Calculated properties

Within r2SCAN, Sr3AgSn3 in No. 12 is found to have a plasma energy of 2.26 eV, a v_F,rms of 4.87 ×10⁵ m/s, a ρλ of 49.2 ×10⁻¹⁶ Ω m², a lowest free-carrier plasma energy of 1.22 eV, a largest principal value of ω_p of 3.11 eV and an electrical resistivity times electron mean free path (ρ·λ) for transport along the best axis of 28.6 ×10⁻¹⁶ Ω m².